CdHgTe7Zn5 (R3m), neutral antisite Hg on the Zn sublattice (Hg_Zn) (site 1 of 5), 42-site supercell; r2SCAN; average nearest-neighbor outward relaxation at the defect site 0.149 Å; largest displacement of a host atom 0.161 Å
Y10In3Sn3 (P-62m), neutral Y vacancy (next to 3 In, 3 Sn and 2 Y), 32-atom cell; r2SCAN; average nearest-neighbor outward relaxation at the defect site -0.041 Å; largest displacement of a host atom 0.183 Å
H5PtRb3 (P4/mbm), neutral Rb vacancy (V_Rb) (8-fold site), 36-site supercell; r2SCAN; average nearest-neighbor outward relaxation at the defect site 0.110 Å; largest displacement of a host atom 0.221 Å
Mg5In4Ga (P4/mmm), neutral Mg vacancy (site 3 of 3), 40-atom cell; r2SCAN; average nearest-neighbor outward relaxation at the defect site -0.108 Å; largest displacement of a host atom 0.317 Å
ordered HfS0.25Se1.75 (P3m1), neutral Se vacancy (V_Se) (site 2 of 7), 36-site supercell; r2SCAN+D3(BJ); average nearest-neighbor outward relaxation at the defect site 0.321 Å; largest displacement of a host atom 0.345 Å
LaYMn4Si4 (P4/mmm), neutral Mn-on-Si antisite (4-fold site), 30-atom cell; r2SCAN (remark: doubtful); average nearest-neighbor outward relaxation at the defect site 0.020 Å; largest displacement of a host atom 0.062 Å
OsSi3Th (I4mm), neutral Os vacancy (V_Os), 25-site supercell; r2SCAN; average nearest-neighbor outward relaxation at the defect site -0.127 Å; largest displacement of a host atom 0.180 Å
TeBr4 (C2/c), neutral Br vacancy (2-fold site), 30-atom cell; r2SCAN+D3(BJ); average nearest-neighbor outward relaxation at the defect site -0.104 Å; largest displacement of a host atom 0.224 Å
Ba3SeO6 (R-3), neutral Ba vacancy (9-fold site), 30-atom cell; r2SCAN; average nearest-neighbor outward relaxation at the defect site 0.061 Å; largest displacement of a host atom 0.214 Å
Cl3CuRb (I4/mmm), neutral Cl vacancy (V_Cl) (6-fold site), 40-site supercell; r2SCAN; average nearest-neighbor outward relaxation at the defect site 0.120 Å; largest displacement of a host atom 0.411 Å
Mg3Cd3S5Te (Cm), neutral S vacancy (site 5 of 5), 36-atom cell; r2SCAN; average nearest-neighbor outward relaxation at the defect site -0.232 Å; largest displacement of a host atom 0.613 Å
MgRh2Ga4 (P42/mnm), neutral Rh vacancy, 28-atom cell; r2SCAN; average nearest-neighbor outward relaxation at the defect site -0.016 Å; largest displacement of a host atom 0.277 Å
Pd2AgS3 (P-3m1), neutral S vacancy, 36-atom cell; r2SCAN; average nearest-neighbor outward relaxation at the defect site -0.659 Å; largest displacement of a host atom 2.376 Å
ordered Sc0.375In0.125Al0.5N (Cm), neutral antisite In on the Sc sublattice (In_Sc) (site 3 of 3), 32-site supercell; r2SCAN; average nearest-neighbor outward relaxation at the defect site 0.044 Å; largest displacement of a host atom 0.055 Å
HfMnIr2 (Pmmm), neutral Ir-on-Mn antisite, 32-atom cell; r2SCAN; average nearest-neighbor outward relaxation at the defect site -0.010 Å; largest displacement of a host atom 0.122 Å
ordered PbS0.2Te0.8 (C2/m), neutral Pb vacancy (V_Pb) (site 2 of 3), 30-site supercell; r2SCAN; average nearest-neighbor outward relaxation at the defect site 0.145 Å; largest displacement of a host atom 0.304 Å